Computed values

| Compound | Functional | Remark | Activation barrier from the adsorbed reactant [eV] |
|---|---|---|---|
| reaction SiCl$_2$OC(CH$_3$)(CHC(CH$_3$)(O))* → SiClOC(CH$_3$)(CHC(CH$_3$)(O))* + Cl* at the Sc/Si-terminated ScSi(010) surface, with lattice constants c < a < b | optB88-vdW//rev-vdW-DF2 | the same calculation in rev-vdW-DF2 missed its lab check | 0.08 |